First-principles data

At the ωB97M-V//ωB97X-D3(BJ) level, the gas-phase reaction C6H5NH2 + Si(OCH3)(OSiH3)3 → CH3OH + Si(OSiH3)3(NHC6H5) (second reactant: a molecular model of a methoxy group; surface modeled: silica) (remark: not checked against measurements) shows an activation enthalpy at 298 K (from separated reactants, singlet path) of 117.8 kJ/mol. At the ωB97M-V//PBE0-D3(BJ) level, the gas-phase reaction SiH2(CH3)2 → SiHCH3 + CH4 (remark: this method missed its lab check on main-group barriers) shows an activation enthalpy at 298 K (one step) of 310.6 kJ/mol. At the r2SCAN-D4//PBE0-D3(BJ) level, the gas-phase reaction SiH3(NsBu2) → SiH(NsBu2) + H2 (remark: the same calculation in ωB97M-V missed its lab check) shows an activation enthalpy at 298 K (one step) of 229.9 kJ/mol. According to ωB97M-V//ωB97X-D3(BJ), the ligand redistribution TiCl4(g) + SiH2I2(g) → TiCl3I(g) + SiH2ClI(g) (remark: not checked against measurements) has an activation enthalpy at 298 K (from separated reactants, singlet path) of 103.3 kJ/mol. At the RPBE//PBE0-D3(BJ) level, the gas-phase reaction SiHCl3 → SiCl2 + HCl (remark: the same calculation in ωB97M-V missed its lab check on main-group barriers) shows an activation enthalpy at 298 K (one step) of 237.2 kJ/mol. According to ωB97M-V//PBE0-D3(BJ), the gas-phase reaction MoCpH(CO)3 + NH3 → MoCp(NH2)(CO)3 + H2 (remark: not checked against measurements; the barrier from the reactants' complex may be much higher) has an activation enthalpy at 298 K (one step, from separated reactants) of 281.5 kJ/mol, a Gibbs energy of activation at 298 K and 1 bar (one step, from separated reactants) of 326 kJ/mol, a Gibbs energy of activation at 500 K and 1 bar (one step, from separated reactants) of 357 kJ/mol and a Gibbs energy of activation at 700 K and 1 bar (one step, from separated reactants) of 387 kJ/mol. At the ωB97M-V//ωB97X-D3(BJ) level, the gas-phase reaction CH3CH2OH + Si(OH)3(Si(OH)3) → SiH(OH)3 + Si(OH)3(OCH2CH3) (second reactant: a molecular model of an oxygen vacancy, which is an Si-Si bond; surface modeled: silica) (remark: not checked against measurements) shows an activation enthalpy at 298 K (from separated reactants, singlet path) of 88.5 kJ/mol. At the PBE0-D3(BJ)//ωB97X-D3(BJ) level, the gas-phase reaction Hf(MeCp)2(CH3)2 + Si(OH)(NH2)3 → Hf(OSi(NH2)3)(MeCp)(CH3)2 + MeCpH (second reactant: a molecular model of a silanol on nitride; surface modeled: silicon nitride; MeCpH: 1-methylcyclopentadiene) (remark: not checked against measurements; part of the path wasn't followed, so the barrier may be higher) shows an activation enthalpy at 298 K (from separated reactants, singlet path) of 50.1 kJ/mol. At the r2SCAN-D4//ωB97X-D3(BJ) level, the gas-phase ligand exchange Rh(CH2CHCH2)3 + SiH2Cl2 → RhH(CH2CHCH2)2 + SiHCl2CH2CHCH2 (remark: not checked against measurements; part of the path wasn't followed, so the barrier may be higher) shows an activation enthalpy at 298 K (from separated reactants, singlet path) of 74.5 kJ/mol. According to ωB97M-V//PBE0-D3(BJ), the gas-phase reaction NH2CH2CH2NH2 → CH2CHNH2 + NH3 (remark: this method missed its lab check on main-group barriers) has an activation enthalpy at 298 K (one step) of 297.0 kJ/mol. According to ωB97M-V//PBE0-D3(BJ), the gas-phase reaction Zr(NEtMe)(OMe)3 → ZrH(OMe)3 + MeN=CHMe (remark: not checked against measurements; the saddle lies below the separated products) has an activation enthalpy at 298 K (one step) of 155.6 kJ/mol, a Gibbs energy of activation at 298 K and 1 bar (one step) of 158 kJ/mol, a Gibbs energy of activation at 500 K and 1 bar (one step) of 159 kJ/mol and a Gibbs energy of activation at 700 K and 1 bar (one step) of 160 kJ/mol. According to ωB97M-V//ωB97X-D3(BJ), the gas-phase silylation SiCl(CH3)3 + SiH4 → CH3SiCl(CH3)SiH3 + CH4 (remark: not checked against measurements) has an activation enthalpy at 298 K (from separated reactants, singlet path) of 315.6 kJ/mol. At the PBE0-D3(BJ)//ωB97X-D3(BJ) level, the homogeneous gas-phase ligand metathesis MoF6 + SiH3N(CH3)2 → Mo(N(CH3)2)F5 + SiH3F (remark: not checked against measurements) shows an activation enthalpy at 298 K (from separated reactants, singlet path) of 4.0 kJ/mol. According to CCSD(T)//PBE0-D3(BJ), the gas-phase reaction Al(CH3CH(CH2)CH3)2Br → Al(CH3CH(CH2)CH3)(CH3)Br + CH3CHCH2 (remark: the same calculation in ωB97M-V missed its lab check on main-group barriers) has an activation enthalpy at 298 K (one step) of 152.8 kJ/mol. According to r2SCAN-D4//ωB97X-D3(BJ), the gas-phase reaction Al(CH3)3 + HOSiH2OSiH2OH → Al(OSiH2OSiH2OH)(CH3)2 + CH4 (path: proton relay through the neighboring OH; second reactant: a molecular model of a pair of neighbouring silanols; surface modeled: silica) (remark: not checked against measurements; the direct proton transfer may be lower) has an activation enthalpy at 298 K (from separated reactants, singlet path) of -49.0 kJ/mol. At the ωB97M-V//PBE0-D3(BJ) level, the gas-phase reaction AlH(CH3)Cl → AlCl + CH4 (remark: this method missed its lab check on main-group barriers; the program warned about an electronic state) shows an activation enthalpy at 298 K (one step) of 339.1 kJ/mol. According to PW6B95-D3(BJ)//ωB97X-D3(BJ), the gas-phase abstraction Si(CH3)3(N(CH3)2) + CH3 → Si(CH2)(CH3)2(N(CH3)2) + CH4 (remark: the same calculation in ωB97M-V missed its lab check on activation energies) has an activation enthalpy at 298 K (from separated reactants, doublet path) of 39.6 kJ/mol. According to ωB97M(2)//PBE0-D3(BJ), the gas-phase reaction AlH2(Me-amd) → AlH(CH3NC(CH2)NCH3) + H2 (Me-amd: N,N'-dimethylacetamidinate) (remark: the same calculation in ωB97M-V missed its lab check on main-group barriers) has an activation enthalpy at 298 K (one step) of 215.7 kJ/mol. According to CCSD(T)//PBE0-D3(BJ), the gas-phase reaction Rh(OAc)3 + H2 → RhH(OAc)2 + AcOH (remark: not checked against measurements; oxidative addition wasn't searched) has an activation enthalpy at 298 K (one step, from separated reactants) of 75.9 kJ/mol. According to ωB97M-V//PBE0-D3(BJ), the gas-phase reaction WOBr4 + H2 → W(O)HBr3 + HBr (remark: not checked against measurements) has an activation enthalpy at 298 K (one step, from separated reactants) of 109.2 kJ/mol, a Gibbs energy of activation at 298 K and 1 bar (one step, from separated reactants) of 144 kJ/mol, a Gibbs energy of activation at 500 K and 1 bar (one step, from separated reactants) of 169 kJ/mol and a Gibbs energy of activation at 700 K and 1 bar (one step, from separated reactants) of 195 kJ/mol. According to ωB97M(2)//PBE0-D3(BJ), the gas-phase reaction Al(CH3)2I → Al(CH2)I + CH4 (remark: the same calculation in ωB97M-V missed its lab check on main-group barriers) has an activation enthalpy at 298 K (one step) of 341.3 kJ/mol. At the PW6B95-D3(BJ)//ωB97X-D3(BJ) level, the gas-phase oxidative addition Ir(EtCp)(CO) + H2 → IrH2(EtCp)(CO) (remark: the same calculation in ωB97M-V missed its lab check on activation energies; strong spin-orbit coupling is left out) shows an activation enthalpy at 298 K (from separated reactants, triplet path) of 54.3 kJ/mol. According to CCSD(T)//PBE0-D3(BJ), the gas-phase reaction P(vinyl)3 → PH(vinyl)2 + C2H2 (remark: not checked against measurements) has an activation enthalpy at 298 K (one step) of 292.0 kJ/mol. At the CCSD(T)//PBE0-D3(BJ) level, the gas-phase reaction Y(iBu)3 → YH(iBu)2 + Me2C=CH2 (remark: not checked against measurements; the saddle lies below the separated products) shows an activation enthalpy at 298 K (one step) of 64.3 kJ/mol. According to r2SCAN-D4//PBE0-D3(BJ), the gas-phase reaction TiBr4 + H2O → TiBr3(OH) + HBr (remark: not checked against measurements; the barrier from the reactants' complex may be much higher) has an activation enthalpy at 298 K (one step, from separated reactants) of 33.8 kJ/mol. At the ωB97M-V//PBE0-D3(BJ) level, the gas-phase reaction CH3NHCH2CH2N(CH3)CH3 → CH3N(CH3)CHCH2 + CH3NH2 (remark: this method missed its lab check on main-group barriers) shows an activation enthalpy at 298 K (one step) of 264.4 kJ/mol. At the CCSD(T)//PBE0-D3(BJ) level, the gas-phase reaction In(nBu)Cl2 → InHCl2 + C4H8 (C4H8: 1-butene) (remark: not checked against measurements) shows an activation enthalpy at 298 K (one step) of 190.6 kJ/mol. According to ωB97M-V//ωB97X-D3(BJ), the gas-phase reaction HfI4 + Si(OOH)(OSiH3)3 → Hf(OOSi(OSiH3)3)I3 + HI (second reactant: a molecular model of a hydroperoxide; surface modeled: silica) (remark: not checked against measurements; another of the model's groups binds in the highest saddle, which may lie too low) has an activation enthalpy at 298 K (from separated reactants, singlet path) of -28.4 kJ/mol. At the r2SCAN-D4//PBE0-D3(BJ) level, the gas-phase reaction WO2F2 + NH3 → WO2F(NH2) + HF (remark: not checked against measurements; the saddle lies below the separated products; the barrier from the reactants' complex may be much higher) shows an activation enthalpy at 298 K (one step, from separated reactants) of 28.7 kJ/mol. At the r2SCAN-D4//ωB97X-D3(BJ) level, the gas-phase ligand exchange Pt(CH3)3Cp + SiH2Cl2 → Pt(CH3)2CpCl + SiH2ClCH3 (remark: not checked against measurements; part of the path wasn't followed, so the barrier may be higher) shows an activation enthalpy at 298 K (from separated reactants, singlet path) of 162.6 kJ/mol. According to ωB97M-V//ωB97X-D3(BJ), the protonolysis channel of the gas-phase NbF5 + CH3CH(CH3)OH reaction leading to Nb(CH3CH(CH3)O)F4 + HF (remark: this method missed its lab check on activation energies; the saddle lies below the separated products) has an activation enthalpy at 298 K (from separated reactants, singlet path) of -11.0 kJ/mol. At the PBE0-D3(BJ) level, the gas-phase reaction La(OiPr)3 + H2O → La(OH)(OiPr)2 + iPrOH (remark: not checked against measurements; the saddle lies below the separated products; the reactants first form a complex; the barrier from the reactants' complex may be much higher) shows an activation enthalpy at 298 K (one step, from separated reactants) of -64.9 kJ/mol and an activation entropy at 298 K and 1 bar (one step, from separated reactants) of -155 J/(mol K).